First-principles data

When Fe3IrSc2 (R-3m) is calculated with PBEsol+SOC, the DOS near E_F (about ±0.2 eV) is 0.946 states/eV per atom, the highest spin moment of any atom is 1.761 μB and the largest orbital moment magnitude on any atom is 0.056 μB.
When Cu2GeTe3 (Imm2) (-0.75% strain applied along the [001] axis) is calculated with r²SCAN-L, the DOS near E_F (about ±0.2 eV) is 0.174 states/eV per atom.
We ran WC on Ca3AlN3 (P4/mmm) and found that its DOS near E_F (about ±0.2 eV) is 0.394 states/eV per atom.
We ran r²SCAN+SOC on NbSnZn6 (P4/mmm) and found that its DOS near E_F (about ±0.2 eV) is 0.380 states/eV per atom.